Simulation summary

Q: What does PBEsol give for Pb3Cd2S2Te3 [No. 8] (remark: doubtful: a label or description may not fit the structure that was computed)?
A: The average distance from the Cd site to the atoms in its nearest-neighbour shell is 2.802 Å.

Task: estimate the r2SCAN result for Ca2Au2Cd3 [C2/m].
Answer: average distance from the Cd site to the atoms in its nearest-neighbour shell 3.164 Å

Task: estimate the r2SCAN result for SrCaPd2Cd4Si2 [No. 5].
Answer: average distance from the Cd site to the atoms in its nearest-neighbour shell 2.744 Å

Q: What does r2SCAN give for Cd3Al2P4 [No. 15]?
A: The average distance from the Cd site to the atoms in its nearest-neighbour shell is 3.141 Å.